First-principles data

formula & symmetry & method & remark & energy of mixing from InNbO4 and YNbO4 in the P2/c structure [meV/atom] \\
\hline
YInNb2O8 & P2 & HSE06 & doubtful: it includes the strain energy of another functional's geometry & 19.02 \\